Relaxed structures from a DFT study of an O vacancy near the interface of HfO2/SiO2 on Si(001) (model 2)

They can include metastable forms and reference structures, such as a clean host or a free molecule. Learned potentials proposed many of the starting structures, and made any amorphous part.

A periodic cell (H4Hf33O129Si122), relaxed in r2SCAN:
288
Lattice="10.8885 0 0 0 10.8885 0 -0.2638 -0.329 39.0348" pbc="T T T"
O 8.009 8.007 0.127
O 2.797 8.048 0.219
O 2.738 2.575 0.255
Si 9.09 9.184 0.507
Si 1.649 1.399 0.562
Si 7.453 1.652 0.58
Si 1.694 6.885 0.558
Si 6.896 6.902 0.609
Si 9.046 3.459 0.67
Si 3.79 3.72 0.746
Si 3.903 9.174 0.686
Si 10.826 8.023 1.695
Si 5.522 2.527 1.775
Si 10.846 2.499 1.848
Si 8.079 5.253 1.845
Si 2.713 10.73 1.945
Si 2.655 5.299 2.031
Si 5.424 8.027 2.033
Si 8.142 10.76 1.983
Si 4.134 1.207 3.232
Si 9.505 6.641 3.155
Si 1.272 9.348 3.203
Si 9.581 1.149 3.317
Si 1.245 3.913 3.28
Si 6.745 3.921 3.256
Si 6.747 9.437 3.348
Si 4.069 6.624 3.352
Si 2.709 2.565 4.579
Si 8.149 2.553 4.595
Si 10.8 5.295 4.621
Si 2.65 8.009 4.608
Si 8.156 8.004 4.585
Si 5.412 5.245 4.677
Si -0.001 10.677 4.673
Si 5.382 10.756 4.701
Si 1.369 1.189 5.974
Si 6.784 1.223 6.004
Si 4.029 3.905 6.018
Si 9.465 3.922 5.994
Si 1.305 6.64 5.978
Si 6.787 6.641 5.975
Si 9.492 9.339 6.011
Si 4.002 9.361 6.004
Si -0.023 2.549 7.319
Si 5.391 7.987 7.333
Si 5.42 2.565 7.376
Si 2.663 5.288 7.355
Si 8.115 5.282 7.363
Si -0.04 7.98 7.37
Si 2.673 10.722 7.382
Si 8.12 10.721 7.355
Si 4.057 1.188 8.715
Si 9.493 1.203 8.702
Si 1.309 3.916 8.71
Si 4.027 6.644 8.732
Si 9.476 6.628 8.728
Si 6.751 9.341 8.705
Si 1.304 9.353 8.74
Si 6.765 3.941 8.752
Si 2.696 2.563 10.051
Si 8.17 2.588 10.092
Si 5.385 5.29 10.11
Si 10.818 5.256 10.081
Si 2.672 8.009 10.12
Si 8.108 7.985 10.084
Si 5.398 10.699 10.065
Si 10.791 10.691 10.078
Si 1.297 1.189 11.344
Si 6.794 1.176 11.367
Si 1.26 6.624 11.436
Si 4.043 3.901 11.46
Si 9.504 3.945 11.537
Si 6.759 6.644 11.48
Si 9.429 9.339 11.488
Si 4.052 9.378 11.485
Si 5.47 2.497 12.744
Si 2.616 10.773 12.747
Si 0.047 2.521 12.794
Si 2.631 5.272 12.772
Si 10.767 7.944 12.844
Si 8.063 10.743 12.825
Si 8.077 5.296 12.91
Si 5.446 8.037 12.861
Si 9.516 1.186 14.109
Si 3.994 1.256 14.084
Si 4.025 6.625 14.09
Si 1.286 9.36 14.082
Si 6.751 3.813 14.229
Si 1.393 3.857 14.221
Si 6.688 9.489 14.316
Si 9.367 6.695 14.354
Si 4.982 4.894 15.313
Si 3.407 3.118 15.426
Si 10.561 4.934 15.38
Si 2.822 8.167 15.369
Si 10.676 10.539 15.431
Si 8.397 2.659 15.543
Si 4.892 10.546 15.546
Si 8.298 8.472 15.701
O 9.448 3.857 15.903
O 3.892 9.293 15.9
O 9.553 9.475 16.016
H 0.444 0.287 16.606
H 5.288 5.244 16.731
O 0.46 5.35 16.724
O 2.095 7.479 16.655
O 8.063 1.898 16.95
O 5.053 0.397 17.002
O 3.792 2.707 17
O 7.573 8.335 17.186
Si 1.193 6.491 17.543
Si 4.645 1.683 17.921
O 0.021 7.361 18.232
Si 7.608 1.466 18.451
O 7.565 10.716 18.519
O 6.084 2.074 18.605
O 2.131 5.652 18.571
Si 7.577 9.103 18.625
O 3.883 7.452 19.134
O 3.591 1.495 19.17
O 8.895 8.616 19.441
O 6.329 8.531 19.525
O 4.175 9.977 19.458
O 8.637 2.04 19.57
Si 10.341 7.902 19.633
Si 3.059 6.201 19.759
Si 4.759 8.554 19.93
Si 3.625 0.346 20.28
O 4.159 5.173 20.303
O 0.569 8.781 20.336
O 10.457 3.809 20.619
O 9.95 6.6 20.59
Si 9.63 2.403 20.839
O 6.761 5.805 20.82
O 2.21 -0.1 20.987
O 10.708 1.152 21.028
O 2.007 6.58 20.965
Si 5.396 5.12 21.343
O 4.558 0.709 21.537
O 4.264 8.382 21.486
O 5.544 3.57 21.734
Hf 8.248 6.721 21.731
Hf 1.936 8.524 21.779
O 6.961 10.481 21.751
Hf 0.231 5.255 21.87
Si 0.994 0.558 21.96
O 8.757 2.456 22.217
O 9.103 8.655 22.259
Si 5.679 0.239 22.559
O 6.823 7.978 22.694
Si 7.706 9.38 22.698
O 0.661 10.032 22.739
O 9.175 5.462 22.851
O 5.059 5.773 22.851
O 1.628 1.609 22.964
O 0.554 7.38 23.027
O -0.027 3.742 23.127
O 2.025 5.037 23.18
O 6.076 1.506 23.503
O 2.913 8.21 23.582
Hf 5.377 3.524 23.673
Hf 4.915 7.726 23.672
O 5.391 10.005 23.734
Hf 9.091 3.335 23.964
Hf 10.343 8.889 24.092
O 8.161 10.099 24.076
Hf 1.601 3.209 24.179
O 7.173 3.996 24.32
O 3.657 2.777 24.365
Hf 1.938 6.58 24.523
O 8.93 7.752 25.042
O 3.801 6.54 25.22
Hf 6.674 0.367 25.263
O 8.243 1.863 25.31
O -0.149 2.422 25.258
O 6.133 7.497 25.341
O 0.636 5.237 25.409
O 0.067 10.277 25.473
O 0.637 7.848 25.674
O 5.184 4.324 25.916
O 9.078 4.49 25.96
O 5.812 1.911 26.2
O 2.029 3.336 26.201
Hf 9.948 6.347 26.17
Hf 9.781 0.84 26.329
Hf 7.148 3.582 26.438
Hf 3.883 2.651 26.48
Hf 7.445 8.538 26.539
O 5.698 9.999 26.486
O 8.195 10.463 26.572
Hf 5.137 6.243 26.797
Hf 0.208 3.709 27.079
O 3.269 0.851 27.231
Hf 1.191 9.463 27.212
O 3.061 8.713 27.339
O 8.915 7.524 27.544
O 6.828 5.219 27.568
O 9.699 2.334 27.727
O 0.008 0.051 27.937
O -0.18 5.56 27.917
O 6.185 7.742 27.919
Hf 4.49 10.05 28.178
O 7.212 2.783 28.342
O 3.775 6.081 28.263
O 3.812 3.34 28.386
O 0.712 8.061 28.543
O 1.084 2.669 28.578
O 6.432 10.05 29.139
Hf 2.778 1.668 29.213
O 2.313 10.248 29.241
Hf 9.885 7.114 29.343
Hf 2.688 7.588 29.263
O 4.605 0.809 29.405
Hf 10.443 1.368 29.499
O 8.566 0.714 29.64
Hf 6.569 1.25 29.585
Hf 7.128 4.47 29.568
O 4.367 8.555 29.707
O 8.844 5.415 29.777
Hf 4.055 4.617 30.036
O 5.847 5.957 30.026
Hf 6.308 8.05 29.986
O 8.451 8.345 30.156
O 5.631 3.134 30.302
O 2.645 5.925 30.523
O 1.372 1.212 30.604
O 10.437 10.388 30.816
O 2.867 3.126 30.878
O -0.195 6.433 31.038
O 10.415 2.823 31.096
O 1.84 8.192 31.07
Hf 8.451 10.264 31.236
Hf 1.556 10.152 31.256
O 7.802 3.804 31.421
O 6.98 1.087 31.521
Hf 9.657 4.705 31.603
O 6.669 9.237 31.707
Hf 1.314 2.674 32.099
O 3.289 10.427 32.139
O 4.887 4.661 32.171
Hf 1.536 6.5 32.256
Hf 6.108 2.812 32.361
O 0.773 4.568 32.505
O 5.41 7.36 32.522
O 4.718 1.539 33.049
O 1.002 0.692 33.056
Si 4.736 5.973 33.139
Si 6.128 8.701 33.146
O 8.804 10.342 33.203
O 8.987 5.43 33.298
Si 4.112 0.095 33.403
O 3.183 6.269 33.357
O 0.587 7.633 33.575
O 5.174 9.811 33.832
O 7.388 8.399 34.137
O 6.616 3.34 34.185
O 1.583 2.655 34.36
O 5.624 5.778 34.465
Si 1.557 0.923 34.586
Si 8.525 9.521 34.564
O 3.051 0.306 34.667
Si 9.24 5.205 34.864
O 10.196 3.882 35.017
Si 0.049 7.692 35.078
Si 6.419 4.567 35.191
O 9.944 8.978 35.183
Si 0.824 3.637 35.495
O 10.029 6.435 35.529
O 1.653 4.979 35.7
O 7.879 5.034 35.708
O 7.866 10.338 35.812
O 1.345 7.608 36.091
O 5.49 4.272 36.478
Si 1.962 6.226 36.707
O 9.717 0.942 36.802
Si 0.435 1.103 36.754
O 0.789 2.705 36.818
O 3.58 6.238 36.88
Si 8.481 -0.035 37.212
Si 4.709 5.237 37.507
O 7.32 0.752 38.047
O 1.028 0.433 38.113
O 1.183 5.899 38.109
O 9.105 9.659 38.139
H 9.132 3.477 38.3
O 5.804 6.108 38.319
O 3.946 4.198 38.453
H 4.268 9.422 38.505

A periodic cell (H4Hf33O129Si122, charge +1, net moment 1 μB), relaxed in r2SCAN:
288
Lattice="10.8885 0 0 0 10.8885 0 -0.2638 -0.329 39.0348" pbc="T T T"
O 7.983 8.002 0.223
O 2.761 8.099 0.305
O 2.672 2.588 0.372
Si 7.38 1.65 0.647
Si 9.049 9.196 0.587
Si 9.004 3.457 0.743
Si 1.673 6.931 0.683
Si 6.875 6.9 0.723
Si 1.592 1.441 0.81
Si 3.749 3.727 0.833
Si 3.87 9.22 0.782
Si 10.795 8.058 1.787
Si 5.485 2.544 1.868
Si 8.061 5.255 1.939
Si 10.79 2.56 2.005
Si 2.643 5.329 2.119
Si 5.394 8.054 2.111
Si 2.705 10.751 2.094
Si 8.114 10.784 2.057
Si 9.485 6.659 3.236
Si 4.126 1.233 3.347
Si 6.717 3.934 3.342
Si 1.243 9.365 3.306
Si 9.534 1.167 3.418
Si 1.225 3.965 3.387
Si 4.053 6.651 3.437
Si 6.725 9.459 3.423
Si 2.687 2.596 4.665
Si 8.113 2.571 4.685
Si 10.781 5.338 4.716
Si 2.628 8.026 4.691
Si 8.134 8.025 4.655
Si 5.392 5.269 4.754
Si -0.029 10.701 4.759
Si 5.376 10.776 4.791
Si 1.347 1.214 6.046
Si 6.77 6.664 6.043
Si 6.765 1.243 6.092
Si 4.011 3.934 6.094
Si 9.444 3.945 6.062
Si 1.289 6.669 6.064
Si 3.984 9.382 6.073
Si 9.468 9.357 6.084
Si -0.043 2.575 7.383
Si 5.399 2.59 7.444
Si 2.645 5.312 7.425
Si 8.097 5.306 7.424
Si 5.373 8.008 7.394
Si 10.833 8.01 7.439
Si 2.656 10.746 7.442
Si 8.104 10.742 7.426
Si 4.038 1.211 8.769
Si 9.479 1.226 8.76
Si 1.291 3.937 8.767
Si 6.75 3.964 8.809
Si 9.466 6.648 8.778
Si 4.011 6.669 8.789
Si 1.289 9.382 8.799
Si 6.734 9.361 8.76
Si 2.679 2.583 10.097
Si 8.158 2.612 10.14
Si 10.803 5.279 10.13
Si 8.102 8.006 10.121
Si 5.382 10.723 10.111
Si 10.78 10.719 10.131
Si 5.367 5.313 10.155
Si 2.658 8.035 10.168
Si 1.285 1.215 11.39
Si 6.783 1.197 11.404
Si 4.026 3.919 11.495
Si 1.248 6.647 11.475
Si 6.756 6.663 11.5
Si 4.038 9.404 11.524
Si 9.42 9.357 11.522
Si 9.493 3.965 11.58
Si 2.599 -0.093 12.785
Si 0.042 2.55 12.836
Si 5.454 2.518 12.77
Si 2.618 5.292 12.803
Si 8.06 10.764 12.849
Si 8.058 5.314 12.933
Si 10.758 7.965 12.877
Si 5.456 8.064 12.863
Si 9.515 1.198 14.131
Si 3.98 1.282 14.107
Si 4.048 6.646 14.071
Si 1.272 9.38 14.12
Si 6.732 3.834 14.247
Si 1.38 3.892 14.267
Si 6.685 9.508 14.326
Si 9.349 6.709 14.364
Si 4.975 4.929 15.331
Si 2.855 8.181 15.334
Si 3.402 3.152 15.439
Si 10.52 4.949 15.404
Si 8.373 2.666 15.535
Si 4.893 10.562 15.54
Si 10.661 10.555 15.469
Si 8.292 8.48 15.695
O 9.418 3.86 15.926
O 3.896 9.31 15.913
O 9.527 9.497 16.051
O 2.188 7.391 16.594
H 0.415 0.299 16.655
H 5.274 5.284 16.75
O 0.349 5.392 16.781
O 8.023 1.887 16.935
O 5.074 0.406 17.003
O 3.811 2.74 17.012
O 7.573 8.316 17.195
Si 1.196 6.522 17.489
Si 4.647 1.69 17.906
O 0.103 7.559 18.098
Si 7.592 1.457 18.43
O 7.599 10.703 18.532
O 6.074 2.055 18.634
O 2.071 5.665 18.559
Si 7.578 9.098 18.61
O 3.57 1.465 19.132
O 3.966 7.359 19.096
O 4.13 9.917 19.399
O 8.628 2.035 19.541
Si 10.406 7.938 19.531
O 8.853 8.512 19.486
O 6.345 8.55 19.551
Si 3.06 6.158 19.713
Si 4.76 8.518 19.882
Si 3.634 0.311 20.221
O 4.096 5.062 20.262
O 0.563 8.83 20.317
O 10.059 6.573 20.384
O 10.489 3.702 20.649
O 6.682 5.842 20.625
Si 9.65 2.301 20.787
O 10.708 1.029 20.893
O 2.047 6.612 20.921
O 2.245 -0.133 20.985
Si 5.399 5.08 21.221
Hf 8.211 6.865 21.342
O 4.599 0.689 21.448
O 4.249 8.37 21.439
O 5.656 3.552 21.652
Hf 1.978 8.513 21.709
Hf 0.125 5.264 21.79
O 7.006 10.528 21.831
Si 0.977 0.511 21.884
O 8.823 2.274 22.199
O 9.079 8.727 22.259
Si 5.65 0.237 22.545
O 9.072 5.634 22.504
O 6.781 7.946 22.542
Si 7.639 9.332 22.731
O 0.684 10.011 22.72
O 5.058 5.717 22.753
O 1.508 1.657 22.852
O 0.562 7.332 22.951
O 1.971 4.99 23.077
O 10.689 3.925 23.255
O 5.978 1.496 23.528
O 2.904 8.159 23.529
Hf 5.38 3.591 23.579
Hf 4.906 7.698 23.57
O 5.302 9.971 23.669
Hf 9.019 3.129 23.948
Hf 10.372 8.773 23.959
Hf 1.509 3.206 24.099
O 7.931 9.866 24.241
O 3.621 2.899 24.262
O 7.186 3.918 24.302
Hf 1.964 6.503 24.43
O 8.972 7.594 24.904
O 10.653 2.29 25.178
O 3.811 6.485 25.155
O 6.132 7.473 25.224
Hf 6.548 0.319 25.28
O 8.172 1.744 25.325
O 0.717 5.155 25.409
O -0.031 10.15 25.407
O 0.658 7.749 25.599
O 5.217 4.343 25.84
O 9.084 4.377 25.939
O 1.932 3.134 26.122
Hf 9.973 6.24 26.072
O 5.759 1.903 26.232
Hf 9.734 0.717 26.3
Hf 3.876 2.75 26.338
Hf 7.578 8.491 26.311
Hf 7.13 3.501 26.436
O 5.585 9.977 26.454
O 8.129 10.42 26.639
Hf 5.185 6.279 26.717
Hf 0.141 3.608 26.999
Hf 1.119 9.297 27.067
O 3.028 8.817 27.216
O 3.307 0.98 27.25
O 9.036 7.517 27.403
O 6.816 5.162 27.54
O 9.668 2.187 27.709
O 6.383 7.726 27.773
O 0.03 -0.057 27.898
O 10.67 5.462 27.854
Hf 4.435 10.154 28.148
O 3.799 3.556 28.223
O 3.842 6.242 28.225
O 7.227 2.725 28.378
O 0.761 7.946 28.482
O 1.012 2.724 28.555
Hf 2.861 1.941 29.071
O 6.415 10.152 29.081
Hf 9.959 6.993 29.23
Hf 2.708 7.745 29.287
O 2.424 10.005 29.29
Hf 10.483 1.295 29.447
O 4.538 0.877 29.463
Hf 7.13 4.474 29.508
O 4.499 8.572 29.588
Hf 6.526 1.235 29.713
O 8.864 5.36 29.768
Hf 6.442 8.143 29.781
Hf 4.114 4.856 29.919
O 8.573 0.736 30.021
O 5.938 6.063 29.974
O 8.618 8.362 29.994
O 5.564 3.295 30.221
O 1.486 1.234 30.398
O 2.678 6.06 30.511
O 2.894 3.318 30.71
O 10.671 10.362 30.825
O 10.421 2.854 30.965
O -0.195 6.437 31.014
O 1.823 8.25 31.143
Hf 1.83 10.226 31.206
Hf 8.769 10.048 31.27
O 7.739 3.82 31.453
Hf 9.67 4.716 31.6
O 6.476 1.213 31.666
O 6.892 9.101 31.66
Hf 1.347 2.809 31.828
O 4.862 4.822 32.135
O 3.6 10.181 32.132
Hf 6.058 3.043 32.31
Hf 1.533 6.554 32.285
O 0.777 4.594 32.463
O 5.361 7.472 32.702
O 1.541 1.031 32.871
Si 6.332 8.684 33.138
Si 4.719 6.053 33.22
O 8.948 10.271 33.241
O 4.14 1.617 33.262
O 9.036 5.307 33.339
Si 4.283 -0.1 33.432
O 3.151 6.291 33.423
O 0.512 7.517 33.646
O 5.593 9.975 33.823
Si 2.625 1.402 34.044
O 6.402 3.244 34.223
O 7.545 8.338 34.157
O 2.002 2.796 34.547
O 5.66 5.736 34.489
Si 8.625 9.496 34.643
O 3.173 0.024 34.702
Si 9.317 5.05 34.904
O 10.363 3.775 35.001
Si 6.393 4.493 35.24
Si 0.04 7.594 35.177
O 9.984 8.906 35.31
Si 0.951 3.541 35.622
O 10.011 6.322 35.596
O 7.925 4.785 35.675
O 7.926 10.364 35.829
O 1.671 4.921 35.911
O 1.344 7.54 36.159
O 5.486 4.283 36.548
O 0.848 2.533 36.867
Si 1.969 6.205 36.858
Si 0.283 1.003 37.041
O 3.59 6.246 37.001
O 9.552 1.072 37.072
Si 8.372 -0.025 37.311
Si 4.705 5.219 37.611
O 7.149 0.694 38.118
O 1.167 5.918 38.244
O 9.01 9.646 38.19
O 0.823 0.411 38.445
H 9.13 3.509 38.393
O 5.808 6.063 38.428
O 3.921 4.149 38.504
H 4.225 9.483 38.601

A periodic cell (H4Hf33O129Si122, charge +2), relaxed in r2SCAN:
288
Lattice="10.8885 0 0 0 10.8885 0 -0.2638 -0.329 39.0348" pbc="T T T"
O 8.016 7.994 0.198
O 2.802 8.124 0.303
O 2.703 2.588 0.355
Si 7.288 1.554 0.636
Si 8.987 3.277 0.63
Si 9.07 9.207 0.554
Si 6.916 6.88 0.67
Si 1.7 6.966 0.663
Si 3.769 3.746 0.803
Si 3.929 9.226 0.751
Si 1.593 1.524 0.906
Si 10.821 8.09 1.768
Si 5.48 2.564 1.873
Si 8.107 5.257 1.975
Si 2.676 5.363 2.097
Si 5.445 8.052 2.107
Si 2.735 10.752 2.066
Si 8.133 10.772 2.055
Si 0 2.659 2.189
Si 9.522 6.699 3.239
Si 4.119 1.26 3.342
Si 6.732 3.939 3.34
Si 1.257 9.399 3.291
Si 9.508 1.216 3.42
Si 4.074 6.682 3.427
Si 6.745 9.472 3.43
Si 1.277 4.105 3.482
Si 2.711 2.628 4.692
Si 8.112 2.606 4.718
Si 2.645 8.067 4.69
Si 8.149 8.052 4.672
Si -0.003 10.749 4.747
Si 5.416 5.312 4.752
Si 10.795 5.431 4.783
Si 5.385 10.806 4.787
Si 1.36 1.251 6.056
Si 6.769 1.266 6.107
Si 4.045 3.971 6.104
Si 9.463 3.983 6.077
Si 1.321 6.74 6.104
Si 6.793 6.691 6.056
Si 4.003 9.415 6.076
Si 9.494 9.4 6.082
Si -0.024 2.612 7.398
Si 8.118 5.338 7.444
Si 2.674 5.352 7.439
Si 5.394 8.041 7.404
Si 8.123 10.772 7.434
Si 5.42 2.622 7.463
Si -0.031 8.07 7.465
Si 2.676 10.779 7.451
Si 4.056 1.244 8.781
Si 9.497 1.259 8.769
Si 1.316 3.974 8.776
Si 6.772 3.997 8.825
Si 4.038 6.704 8.804
Si 9.487 6.69 8.79
Si 1.315 9.427 8.822
Si 6.756 9.392 8.77
Si 2.701 2.619 10.109
Si -0.061 5.317 10.139
Si 8.121 8.04 10.139
Si 5.404 10.755 10.121
Si 10.8 10.757 10.145
Si 8.18 2.644 10.154
Si 5.394 5.348 10.172
Si 2.683 8.069 10.183
Si 1.311 1.246 11.397
Si 6.805 1.229 11.414
Si 4.051 3.954 11.507
Si 1.274 6.681 11.487
Si 6.778 6.697 11.522
Si 4.065 9.435 11.538
Si 9.443 9.391 11.536
Si 9.518 3.999 11.587
Si 2.627 -0.06 12.794
Si 0.066 2.577 12.836
Si 5.478 2.551 12.781
Si 2.643 5.325 12.815
Si 8.079 -0.094 12.859
Si 8.088 5.347 12.947
Si 10.786 7.999 12.889
Si 5.472 8.092 12.889
Si 9.539 1.231 14.131
Si 4.009 1.308 14.118
Si 4.059 6.677 14.103
Si 1.303 9.414 14.128
Si 1.411 3.906 14.259
Si 6.759 3.868 14.255
Si 6.714 9.536 14.34
Si 9.387 6.738 14.378
Si 5 4.955 15.346
Si 10.562 4.966 15.399
Si 2.865 8.214 15.373
Si 8.402 2.699 15.539
Si 3.43 3.175 15.455
Si 10.69 10.592 15.472
Si 4.922 10.589 15.556
Si 8.329 8.507 15.704
O 9.446 3.895 15.923
O 3.921 9.341 15.925
O 9.567 9.523 16.044
O 2.166 7.469 16.64
H 0.445 0.343 16.653
O 0.456 5.367 16.748
H 5.305 5.308 16.763
O 8.052 1.908 16.923
O 5.103 0.447 17.004
O 3.837 2.768 17.025
O 7.608 8.336 17.186
Si 1.232 6.51 17.516
Si 4.687 1.725 17.921
O 0.08 7.437 18.169
Si 7.632 1.478 18.427
O 2.152 5.656 18.549
O 7.6 10.728 18.511
O 6.119 2.096 18.631
Si 7.628 9.118 18.609
O 3.968 7.42 19.094
O 3.62 1.494 19.151
O 8.943 8.624 19.437
O 4.229 9.954 19.405
O 8.697 2.052 19.513
O 6.398 8.531 19.524
Si 10.404 7.931 19.58
Si 3.122 6.18 19.706
Si 4.825 8.538 19.881
Si 3.687 0.324 20.227
O 4.202 5.121 20.236
O 0.633 8.785 20.31
O 10.035 6.594 20.502
O 10.553 3.783 20.557
O 6.816 5.808 20.682
Si 9.712 2.381 20.755
O 2.283 -0.146 20.943
O -0.116 1.113 20.926
O 2.089 6.58 20.926
Si 5.481 5.089 21.221
O 4.329 8.367 21.442
O 4.625 0.691 21.479
O 5.681 3.548 21.625
Hf 8.303 6.719 21.596
Hf 2.021 8.519 21.718
O 7.055 10.489 21.683
Hf 0.298 5.26 21.766
Si 1.05 0.53 21.871
O 8.856 2.423 22.147
O 9.183 8.638 22.193
Si 5.765 0.238 22.48
O 6.895 7.973 22.597
Si 7.786 9.37 22.617
O 9.2 5.451 22.727
O 5.157 5.734 22.747
O 0.722 10.027 22.691
O 1.683 1.608 22.848
O 0.624 7.362 22.971
O 0.035 3.798 23.078
O 2.109 5.032 23.107
O 6.153 1.502 23.437
O 2.992 8.193 23.535
Hf 5.47 3.537 23.558
Hf 4.991 7.691 23.562
O 5.487 10 23.659
Hf 9.154 3.331 23.865
Hf 10.416 8.856 23.991
O 8.244 10.075 24.008
Hf 1.679 3.189 24.051
O 3.746 2.774 24.231
O 7.245 3.969 24.287
Hf 2.023 6.558 24.447
O 8.989 7.726 24.955
O -0.094 2.386 25.132
O 3.902 6.466 25.112
Hf 6.731 0.316 25.165
O 8.298 1.825 25.214
O 6.227 7.426 25.232
O 0.727 5.233 25.366
O 0.153 10.248 25.403
O 0.694 7.825 25.612
O 5.28 4.233 25.848
O 9.178 4.461 25.878
O 2.082 3.266 26.073
Hf 10.008 6.346 26.078
Hf 9.841 0.791 26.18
O 5.886 1.815 26.185
Hf 3.949 2.579 26.321
Hf 7.243 3.444 26.383
Hf 7.519 8.5 26.43
O 5.762 9.907 26.367
O 8.253 10.435 26.496
Hf 5.256 6.163 26.649
Hf 0.261 3.723 26.905
O 3.269 0.771 27.04
Hf 1.241 9.438 27.116
O 3.091 8.632 27.195
O 6.933 5.117 27.483
O 9.009 7.535 27.458
O 9.684 2.35 27.552
O -0.129 5.551 27.844
O 6.282 7.661 27.812
O -0.031 0.036 27.894
Hf 4.533 9.998 28.011
O 3.866 5.963 28.109
O 3.803 3.248 28.212
O 7.303 2.652 28.359
O 1.073 2.706 28.462
O 0.799 8.04 28.497
Hf 2.731 1.586 28.998
O 6.431 10.013 29.048
O 2.36 10.246 28.995
Hf 2.754 7.406 29.081
O 4.598 0.786 29.231
Hf 9.955 7.053 29.244
Hf 10.323 1.515 29.283
Hf 7.172 4.44 29.443
O 4.373 8.49 29.523
Hf 6.53 1.151 29.65
O 8.884 5.382 29.722
Hf 4.085 4.539 29.829
O 5.871 5.919 29.91
Hf 6.319 8.007 29.871
O 8.63 0.63 30.012
O 8.432 8.198 30.061
O 5.652 3.179 30.155
O 2.593 5.745 30.345
O 1.165 1.086 30.401
O 2.98 2.939 30.641
O 10.344 2.96 30.8
Hf 1.658 9.974 30.884
O -0.188 6.486 31.012
O 2.103 8.054 30.956
O 10.604 9.695 31.009
Hf 8.69 9.925 31.273
O 7.773 3.844 31.419
O 6.461 1.167 31.607
Hf 9.692 4.765 31.563
O 6.715 9.192 31.64
Hf 1.299 2.768 31.685
O 3.168 10.447 32.038
O 4.828 4.649 32.063
Hf 6.17 3.01 32.248
Hf 1.586 6.489 32.195
O 0.81 4.563 32.36
O 5.399 7.321 32.438
Si 4.75 5.936 33.08
Si 6.108 8.664 33.059
O 1.253 1.626 33.236
O 8.807 10.246 33.227
O 9.06 5.21 33.345
O 3.203 6.23 33.334
Si 3.797 -0.204 33.495
O 0.548 7.412 33.58
O 3.87 1.471 33.722
O 5.067 9.727 33.726
O 7.301 8.377 34.118
O 6.402 3.172 34.19
O 5.724 5.685 34.341
Si 2.321 1.349 34.418
O 2.572 -0.269 34.629
Si 8.493 9.427 34.591
Si 9.338 4.937 34.902
O 10.374 3.667 35.048
Si 0.006 7.512 35.088
Si 6.399 4.449 35.168
O 9.85 8.758 35.181
O 1.838 2.275 35.627
O 10.033 6.222 35.571
O 7.923 4.71 35.658
O 7.84 10.285 35.816
Si 0.791 3.48 36.001
O 1.66 4.827 35.975
O 1.308 7.496 36.089
O 5.462 4.322 36.471
Si 1.944 6.186 36.816
O 9.294 1.164 37.013
O 3.57 6.259 36.978
Si 8.244 -0.06 37.276
O 0.211 3.109 37.468
Si 4.7 5.235 37.556
O 6.986 0.562 38.132
Si 10.252 1.889 38.085
O 1.167 5.97 38.236
O 8.989 9.682 38.169
H 8.624 3.811 38.43
O 5.819 6.058 38.398
O 3.95 4.161 38.481
H 4.285 9.491 38.575
O 0.385 0.756 38.669
